First-principles data

Q: What does PBEsol give for InAlB2N4 (I-42m) (remark: doubtful)?
A: The hole mass (harmonic mean over directions) is 0.604 m_e.